First-principles data

Within DFT (r2SCAN), an O atom (neighbours Ga at 1.87 Å (which has 4 O), Zn at 1.97 Å (4 O), Zn at 2.18 Å (3 O), In at 2.18 Å (4 O); 2.68 Å from the defect) at an O vacancy holding one H (charge 0; as H on metal; the missing O was bonded to 1 In and 3 Zn; nearest metals Zn at 1.7 Å, Zn at 1.9 Å, Zn at 2.6 Å, In at 2.7 Å and Ga at 3.2 Å) in InGaZnO4 in the amorphous phase (remark: not checked against measurements; a learned potential made the glass; this form is never the stable one in HSE06) is found to have an isotropic ¹⁷O hyperfine coupling of -67.5 MHz, a principal ¹⁷O hyperfine value (smallest in size) of -56.0 MHz, a principal ¹⁷O hyperfine value (middle in size) of -56.1 MHz and a principal ¹⁷O hyperfine value (largest in size) of -90.3 MHz.